DFT (LDA) run on Sc2Ge2Te5 (space group P-3m1) finished: calculated min. direct gap = 0.794 eV